DFT results

LAK predicts that Y3ZrO (yttrium zirconium oxide) [Pm-3m, No. 221] has a calculated band gap of 0.00 eV.

DFT-HSE06 predicts that an ultrathin sheet of ScAlCl6 (scandium aluminum chloride) (+3% biaxial strain in its plane) has a calculated band gap of 5.28 eV.

vdW-DF-cx gives intermetallic MnNi6Cu [P4/mmm, No. 123] a calculated band gap of 0.00 eV.

PBEsol+U predicts that lithium niobate-type MgTiO3 (+0.75% uniaxial strain along [1-100]) has a calculated band gap of 3.81 eV. Measurements on unstrained MgTiO3 (R-3) find a band gap of 3.7 eV (298 K).

DFT-HSE06 gives Ti2NbCo8Al [Fmmm] (+1% biaxial strain in the (001) plane) a calculated band gap of 0.00 eV.

DFT (LDA) gives Sn4Ge2STe5 [P3m1] a calculated band gap of 0.36 eV.

DFT-HSE06 gives BaCa3Rh6Cu2 [R3m] (-3.6% uniaxial strain along [0001], other dimensions held) a calculated band gap of 0.00 eV.

DFT-HSE06 gives Ta3NiO8 [Cm] a calculated band gap of 0.00 eV.

DFT-HSE06 predicts that CaCuAl4Ge2 (calcium copper aluminum germanide) [R-3m, No. 166] has a calculated band gap of 0.00 eV.

HSEsol gives Ru4SiGe [Pmc21] a calculated band gap of 0.00 eV.

optB88-vdW predicts that ZrFeSb (zirconium iron antimonide) [P63mc, No. 186] has a calculated band gap of 0.00 eV.

DFT-HSE06 gives KIrS2 (potassium iridium sulfide) [P63/mmc, No. 194] a calculated band gap of 2.26 eV.

DFT-HSE06 gives intermetallic Pd6Co [C2/m, No. 12] (on the lattice of Pd6Pt) a calculated band gap of 0.00 eV.

DFT-HSE06 predicts that MgAu2SiS2Se2 [C2, No. 5] (remark: doubtful: it relaxed to a cell whose proportions differ from the given one's by over 8%) has a calculated band gap of 3.26 eV.

DFT-PBEsol gives Sc3Sb2Te [C2/m, No. 12] (C2/m order) (remark: doubtful: it relaxed to a cell whose proportions differ from the given one's by over 8%) a calculated band gap of 0.00 eV.

DFT-PBEsol predicts that TiTa4Co5 [P4/mmm] has a calculated band gap of 0.00 eV.

DFT (LDA) predicts that BiInF6 (bismuth indium fluoride) [R-3, No. 148] has a calculated band gap of 4.08 eV.

rev-vdW-DF2 gives PdPtSe2O6 [P-1, No. 2] (-2% uniaxial strain along [001]) a calculated band gap of 0.77 eV.

DFT-HSE06 predicts that HoCsSe2 (holmium cesium selenide) [R-3m, No. 166] has a calculated band gap of 2.49 eV.

PBE0 predicts that LiAgIn2Sn2Se8 [Imm2, No. 44] has a calculated band gap of 1.59 eV.

PBEsol+U+SOC gives intermetallic La2MnIr2 [C2/m, No. 12] a calculated band gap of 0.00 eV.

HSE06+D3 gives C7H4BrNO [P21] a calculated band gap of 3.63 eV.

SCAN+rVV10 predicts that ordered Sn0.5Ge0.5Se [C2, No. 5] has a calculated band gap of 0.00 eV.

revPBE0 gives SnI3 (tin iodide) [R-3, No. 148] a calculated band gap of 3.36 eV.